Calculated properties

[transition-state theory on rev-vdW-DF2//r2SCAN+rVV10] bare Pt(111), reaction C6H15O3Si* + H2O → Si(nPr)(OMe)3 + OH* at a full inhibitor layer of trimethoxy(propyl)silane (bound by Si(nPr)(OMe)3 → SiC6H15O3* + ½ H2; 1.8 per nm²), 1.67 nm² cell, gas at 10 Pa (remark: r2SCAN+rVV10 missed its lab check on layers' densities and losses; the loss may only thin the layer): log10(r_net / s⁻¹) per site at 150 °C, competing reactions neglected = -11.6, log10(r_net / s⁻¹) per site at 250 °C, competing reactions neglected = -9.2, log10(r_net / s⁻¹) per site at 350 °C, competing reactions neglected = -7.5, log10(r_net / s⁻¹) per site at 450 °C, competing reactions neglected = -6.3
[rev-vdW-DF2//r2SCAN+rVV10] clean Mo(110), Mo(CO)6 adsorbed on a full inhibitor layer of butyltrihydroxysilane (bound by Si(nBu)(OH)3 → SiC4H11O3* + ½ H2; 5.2 per nm²), less one molecule per cell,, 1.54 nm² cell (remark: not checked against measurements; the reference layer relaxed to a lower form): molecular E_ads, negative for exothermic adsorption = -0.38 eV
[transition-state theory on rev-vdW-DF2//r2SCAN+rVV10] clean Cu(100), reaction Hf(NMe2)4 → C8H23HfN4* + H* (by C-H scission; Hf(NMe2)4 = tetrakis(dimethylamido)hafnium) at a full inhibitor layer of aniline (bound by aniline → C6H6N* + ½ H2; 3.9 per nm²), less one molecule per cell,, 1.01 nm² cell, gas at 10 Pa (remark: not checked against measurements; from a constrained structure, not a true saddle; the inhibitors move aside, over an unknown barrier; with estimated vibrations): Arrhenius activation energy referenced to the adsorbed state at 250 °C = 1.30 eV, log10 of the rate constant from the adsorbed state in s⁻¹ at 250 °C = -2.6, log10 of the reactive sticking probability at 250 °C = -13.8
[rev-vdW-DF2//r2SCAN+rVV10] a-HfO2 slab with 6.7 surface OH per nm², reaction O-H* + Hf(NMe2)4 → O-Hf(NMe2)3* + HNMe2 (Hf(NMe2)4 = tetrakis(dimethylamido)hafnium) at a full inhibitor layer of isopropanol (bound by iPrOH + OH* → C3H7O* + H2O; 5.0 per nm²), less one molecule per cell,, 1.19 nm² cell (remark: not checked against measurements; one patch of a glass that a learned potential made): apparent barrier (transition state vs. separated reactants) = 1.98 eV, activation barrier relative to the adsorbed state = 2.60 eV, change in transition-state energy on inhibition, inhibited minus uninhibited, most favourable site on each surface = 3.65 eV, energy of the adsorbed products relative to the separated reactants = 1.27 eV, reaction energy including product desorption, relative to the separated reactants = 1.01 eV
[rev-vdW-DF2//r2SCAN+rVV10] clean Ru(0001), inhibitor layer of benzenethiol (bound by PhSH → C6H5S* + ½ H2), 1.57 nm² cell (remark: r2SCAN+rVV10 missed its lab check on layers' densities and losses): saturation coverage, until sites run out or further molecules gain over 2.0 eV less than the first = 1.9 molecules per nm²
[HSE06-D3(BJ)//r2SCAN+rVV10] a-SiO2 slab with 4.1 surface OH per nm², reaction O-H* + SiH2I2 → O-SiHI2* + H2 at a full inhibitor layer of (dimethylamino)trimethylsilane (bound by SiMe3(NMe2) + H* → SiC3H9* + C2H7N; 2.8 per nm²), less one molecule per cell,, 1.45 nm² cell (remark: not checked against measurements; a higher saddle may lie on the way; an unconfirmed saddle; one patch of a glass that a learned potential made; the slab has a lower form): apparent barrier (transition state vs. separated reactants) = 1.22 eV, activation barrier relative to the adsorbed state = 1.92 eV, change in transition-state energy on inhibition, inhibited minus uninhibited, most favourable site on each surface = 0.70 eV
[transition-state theory on r2SCAN+rVV10] amorphous MoO3 with 4.1 OH per nm² (a model of molybdenum's native oxide), carrying the product of O-H* + Ru(acac)3 → O-Ru(acac)2* + Hacac, reaction Ru(acac)2* + H2 → RuH(acac)* + Hacac, 1.46 nm² cell, gas at 10 Pa (remark: not checked against measurements; one patch of a glass that a learned potential made; the precursor's own reaction is doubtful): log10 of the first-order rate constant for desorption of the gaseous product in s⁻¹ at 250 °C = 0.1, log10 of the reactive sticking probability at 250 °C = -17.7
[transition-state theory on r2SCAN+rVV10] bare W(110), reaction [Cl]* + Hf(NMe2)4 → NMe2* + [Cl]Hf(NMe2)3 (Hf(NMe2)4 = tetrakis(dimethylamido)hafnium) at a full inhibitor layer of dichlorodimethylsilane (bound by SiMe2Cl2 → SiC2H6* + 2 Cl*; 2.0 per nm²), 1.48 nm² cell, gas at 10 Pa (remark: not checked against measurements; from a constrained structure, not a true saddle; with estimated vibrations): log10(r_net / s⁻¹) per site at 150 °C, competing reactions neglected = -6.2, log10(r_net / s⁻¹) per site at 250 °C, competing reactions neglected = -6.3, log10(r_net / s⁻¹) per site at 350 °C, competing reactions neglected = -6.4
[transition-state theory on optB88-vdW//r2SCAN+rVV10] bare TiN(100), reaction Ru(tmm)(CO)3 → Ru(tmm)(CO)2* + CO* (Ru(tmm)(CO)3 = tricarbonyl(trimethylenemethane)ruthenium) at a full inhibitor layer of 1,3-diisopropylimidazol-2-ylidene (bound by IiPr → C9H15N2* + ½ H2; 1.7 per nm²), 1.78 nm² cell, gas at 10 Pa (remark: not checked against measurements; from a constrained structure, not a true saddle; its electronic state is in doubt; with estimated vibrations): Arrhenius activation energy referenced to the adsorbed state at 250 °C = 1.08 eV, log10 of the rate constant from the adsorbed state in s⁻¹ at 250 °C = 2.7, base-10 logarithm of the reverse rate coefficient in s⁻¹ at 250 °C = 8.5, base-10 logarithm of the per-site forward rate in s⁻¹ at 250 °C, assuming no reverse reaction = -3.0
[optB88-vdW//r2SCAN+rVV10] wurtzite CoO(0001) with 5.7 bridging OH per nm² (a model of cobalt's native oxide), reaction Mo(C6H6)2 → Mo(C6H6)* + C6H6, 1.40 nm² cell (remark: not checked against measurements; this method nearly closes the oxide's gap): desorption energy of the gaseous by-product = 0.06 eV
[transition-state theory on rev-vdW-DF2//r2SCAN+rVV10] clean Co(0001), reaction [C4H9O3P]H* + Hf(NMe2)4 → [C4H9O3P]Hf(NMe2)3* + HNMe2 (Hf(NMe2)4 = tetrakis(dimethylamido)hafnium) at a full inhibitor layer of butylphosphonic acid (bound by BuPO3H2 → PC4H10O3* + ½ H2; 5.4 per nm²), less one molecule per cell,, 1.47 nm² cell, gas at 10 Pa (remark: not checked against measurements; an unconfirmed saddle; with estimated vibrations): log10(r_net / s⁻¹) per site at 150 °C, competing reactions neglected = -23.6, log10(r_net / s⁻¹) per site at 250 °C, competing reactions neglected = -20.0, log10(r_net / s⁻¹) per site at 350 °C, competing reactions neglected = -17.6
[transition-state theory on rev-vdW-DF2//r2SCAN+rVV10] Cu2O(100) with 5.6 bridging OH per nm² (a model of copper's native oxide), reaction O-[C6H11]* + Ru(EtCp)2 → O-Ru(EtCp)* + [C6H11]EtCp (Ru(EtCp)2 = bis(ethylcyclopentadienyl)ruthenium) at a full inhibitor layer of 3-hexyne (bound by hexyne + H* → C6H11*; 2.8 per nm²), 1.43 nm² cell, gas at 10 Pa (remark: not checked against measurements; from a constrained structure, not a true saddle; the final products' energy is unknown; with estimated vibrations): log10(r_net / s⁻¹) per site at 150 °C, competing reactions neglected = -53.2, log10(r_net / s⁻¹) per site at 250 °C, competing reactions neglected = -43.1, log10(r_net / s⁻¹) per site at 350 °C, competing reactions neglected = -36.2
[optB88-vdW//r2SCAN+rVV10] amorphous Si3N4 with 4.3 NH2 and 4.3 NH per nm², reaction [C9H21NO3Si]H* + Ru(EtCp)2 → [C9H21NO3Si]Ru(EtCp)* + EtCpH (Ru(EtCp)2 = bis(ethylcyclopentadienyl)ruthenium) at a full inhibitor layer of (3-aminopropyl)triethoxysilane (bound by APTES → SiC9H22NO3* + H*; 1.7 per nm²), less one molecule per cell,, 1.16 nm² cell (remark: not checked against measurements; its edge-sharing tetrahedra may be unusually reactive; one patch of a glass that a learned potential made; the slab has a lower form): apparent barrier (transition state vs. separated reactants) = 1.72 eV, activation barrier relative to the adsorbed state = 3.24 eV, energy of the adsorbed products relative to the separated reactants = 1.30 eV, reaction energy including product desorption, relative to the separated reactants = 2.16 eV
[transition-state theory on optB88-vdW//r2SCAN+rVV10] Si(100)-(2×1), with one OH and one H on each dimer, and every OH on the same side of the row, tricarbonyl(2,3-dimethylbutadiene)ruthenium adsorbed, 1.18 nm² cell, gas at 10 Pa (remark: not checked against measurements): lg θeq for molecular adsorption at 250 °C, with no reactions considered = -6.9
[transition-state theory on HSE06-D3(BJ)//r2SCAN+rVV10] a-Al2O3 slab with 7.2 surface OH per nm², reaction O-[C8H11O2Si]* + MoCl5 → O-MoCl4* + [C8H11O2Si]Cl at a full inhibitor layer of trimethoxy(phenyl)silane (bound by SiPh(OMe)3 + H* → SiC8H11O2* + CH4O; 1.8 per nm²), less one molecule per cell,, 1.11 nm² cell, gas at 10 Pa (remark: not checked against measurements; an unconfirmed saddle; one patch of a glass that a learned potential made; the slab has a lower form; with estimated vibrations): log10 of the rate constant from the adsorbed state in s⁻¹ at 400 °C = 3.0
[optB88-vdW//r2SCAN+rVV10] bare NiSi(010), in the setting Pnma, whose b is the shortest axis, reaction MoCl5 → MoCl4* + Cl* at a full inhibitor layer of butanethiol (bound by BuSH → C4H9S* + H*; 4.4 per nm²), less one molecule per cell,, 1.13 nm² cell (remark: not checked against measurements; the reference layer relaxed to a lower form; the slab has a lower form): energy of the adsorbed products relative to the separated reactants = -1.62 eV
[optB88-vdW//r2SCAN+rVV10] bare NiAl(110), reaction Hf(NMe2)4 → Hf(NMe2)3* + NMe2* (Hf(NMe2)4 = tetrakis(dimethylamido)hafnium) at a full inhibitor layer of butanethiol (bound by BuSH → C4H9S* + ½ H2; 6.5 per nm²), 0.92 nm² cell (remark: not checked against measurements; a product has no bond to the surface, and might desorb; a surface atom is drawn up, over an unknown barrier; includes a rearrangement of the surface): energy of the adsorbed products relative to the separated reactants = 0.52 eV
[optB88-vdW//r2SCAN+rVV10] amorphous WO3 slab with a surface OH density of 4.1 per nm², modeling the native oxide on tungsten, reaction O-H* + Ru(EtCp)(dmpd) → O-Ru(dmpd)* + EtCpH (Ru(EtCp)(dmpd) = (2,4-dimethylpentadienyl)(ethylcyclopentadienyl)ruthenium), 1.46 nm² cell (remark: r2SCAN+rVV10 missed its lab check on barriers; one patch of a glass that a learned potential made): activation barrier relative to the adsorbed state = 0.64 eV, apparent barrier (transition state vs. separated reactants) = -0.57 eV
[rev-vdW-DF2//r2SCAN+rVV10] bare cubic TaN(100), distorted, reaction pyridine → C5H4N* + H* (by C-H scission, on the surface's metal atoms), 1.54 nm² cell (remark: not checked against measurements; a structure isn't fully relaxed; its electronic state is in doubt; the ideal slab's distortion is peculiar to this cell): ΔEr for forming the adsorbed products from the non-interacting reactants, with the surface annealed = -2.33 eV
[rev-vdW-DF2//r2SCAN+rVV10] clean CoSi2(111) surface with Si-Co-Si trilayer termination, reaction Hf(NMe2)4 → C8H23HfN4* + H* (by C-H scission; Hf(NMe2)4 = tetrakis(dimethylamido)hafnium) at a full inhibitor layer of (dimethylamino)trimethylsilane (bound by SiMe3(NMe2) → SiC5H14N* + H*; 2.7 per nm²), less one molecule per cell,, 1.10 nm² cell (remark: not checked against measurements): apparent barrier (transition state vs. separated reactants) = 0.60 eV, activation barrier relative to the adsorbed state = 1.69 eV, change in transition-state energy on inhibition, inhibited minus uninhibited, most favourable site on each surface = 2.52 eV, energy of the adsorbed products relative to the separated reactants = -0.16 eV
[transition-state theory on r2SCAN+rVV10] hydroxylated monoclinic ZrO2(-111), with 4.5 bridging OH per nm², carrying the product of Mo(PhEt)2 → Mo(PhEt)* + PhEt, reaction Mo(PhEt)* + H2 → MoH(PhEt·H)*, 1.33 nm² cell, gas at 10 Pa (remark: not checked against measurements; a lower path may exist; the precursor's own reaction is doubtful): log10(A / s⁻¹) for the reaction from the adsorbed state at 250 °C = 12.2
[transition-state theory on HSE06-D3(BJ)//r2SCAN+rVV10] AlN(0001) terminated by 75% Al-NH2 and 25% Al-NH3, following the surface step N-H(s) + MoO2Br2 → N-MoO2Br(s) + HBr, reaction MoO2Br* + H2 → MoHO2* + HBr, 1.00 nm² cell, gas at 10 Pa (remark: not checked against measurements; an unconfirmed saddle; the adsorbed by-product has given its proton to another atom; the polar slab has an unscreened field; the precursor's own reaction is doubtful; with estimated vibrations): base-10 logarithm of the reverse rate coefficient in s⁻¹ at 250 °C = 11.1
[HSE06-D3(BJ)//r2SCAN+rVV10] hydroxylated wurtzite ZnO(0001) (5.6 bridging OH/nm²), reaction MoCl5 → MoCl3* + Cl* + Cl* (in which further bonds part too), 1.08 nm² cell (remark: r2SCAN+rVV10 missed its lab check on barriers; a lower path may exist; includes a rearrangement of the surface; other bonds change too; the polar slab has an unscreened field): activation barrier relative to the adsorbed state = 0.56 eV